DFT results

When the reaction Zr* + 4 F* + SiH4(g) → Zr vacancy + ZrHF3(g) + SiH3F(g) at a top Zr atom (originally bonded to 6 F) on amorphous ZrF4 model (lateral cell area of 1.39 nm²) is calculated with r2SCAN+rVV10 (remark: this method missed its lab check on which materials etch; one site of one small amorphous model), the overall reaction energy per atom removed is 4.07 eV.